glassy InGaZnO₄, In atom (bonded to 5 O; 3.80 Å from the defect) at interstitial H (charge -1; as H on metal; nearest metals Zn at 1.7 Å, Ga at 1.7 Å, Ga at 3.1 Å, In at 3.4 Å and In at 3.4 Å) by LAK on r2SCAN geometries (remark: such values missed their lab check, which had only other elements; a learned potential made the glass; usually not the lowest form at this charge; includes a lasting rearrangement of the glass) → quadrupole coupling C_Q of ¹¹⁵In -151 MHz